vdW-DF2 predicts that Ti[N(CH3)2]4 adsorbed on the clean (111) surface of Al (adsorbed without dissociation, 0.91/nm²) (remark: partly dissociated, with a bond stretched by over 18%) has a shortest bond from adsorbate N to surface Al of 1.98 Å.